First-principles data

With DFT-r2SCAN, we obtain for ordered AuIn0.5Al1.5 (space group P-4m2) a bulk modulus K of 107 GPa.